DFT results

Task: estimate the PET-MAD-S 1.6+D3(BJ) (machine-learned potential) result for Ga₂Se₅ (C2/m) (remark: without LO-TO splitting).
Answer: top zone-centre optical mode 310 cm⁻¹

Experimentally, bulk AgCl (Fm-3m) has a smallest direct gap of 5.15 eV (single crystal, direct transition at zone centre).
Q: What does HSE06 give for the (11-20) surface plane of AgCl (R3m) (film 8.4 angstroms in thickness)?
A: The computed minimum direct energy gap is 3.070 eV.

Q: What does PBEsol give for ZrRuSi (P2₁/m) (remark: doubtful: it relaxed to a cell whose proportions differ from the given one's by over 8%)?
A: The DOS within ~0.4 eV of E_F is 0.533 states/eV per atom.

Task: estimate the HSEsol result for the (11-20) surface plane of Ru₂CoCu (P-6m2) (film 5.2 angstroms in thickness).
Answer: net magnetic moment μ 1.40 Bohr magnetons per atom

Q: What does r²SCAN give for Mn-site vanadium in Mn₂FeGe (P4/mmm) (1 out of 16) (remark: doubtful: it relaxed to a cell whose proportions differ from the given one's by over 8%)?
A: The DOS within ~0.4 eV of E_F is 0.623 states/eV per atom, the spin polarization around the Fermi energy is -6.07 %, the total magnetic moment per cell is 62.74 Bohr magnetons and the maximum local spin moment is 3.216 Bohr magnetons.

Task: estimate the MACE-MPA-0 (machine-learned potential) result for CrCo4Ga3 (P4/mmm).
Answer: incompressibility 170 GPa

Task: estimate the HSE06 result for the point defect V_Cd (q = 0) (site 4 of 6) in Cd₆S₄SeTe (P3m1) (36-site supercell).
Answer: computed largest eigenvalue gap in the neighborhood of the Fermi level 0.969 eV and computed E_gap (HOMO-LUMO) 0.000 eV

Task: estimate the mBEEF result for the (100) surface plane of Hf₂Ga₂Al (Fdd2) (film 11.6 angstroms in thickness) (remark: doubtful: it includes the strain energy of another functional's geometry).
Answer: specific surface energy 1.76 J m⁻²

Q: What does r²SCAN give for the (010) surface of Ga2Al2AsSb3 (Cm) (6.4 Å film)?
A: The computed band gap is 0.31 eV.

Q: What does r²SCAN give for Ti₄TaAl₂C₃ (R3m)?
A: The DOS within ~0.4 eV of E_F is 0.326 states/eV per atom.

Task: estimate the PBEsol result for InGaAlAs3 (P3m1).
Answer: computed E_gap (HOMO-LUMO) 0.107 eV

Task: estimate the MACE-MPA-0 (machine-learned potential) result for the (010) surface of Ru2Co2NiAl5 (Amm2) (8.1 Å film).
Answer: specific surface energy 2.16 J m⁻²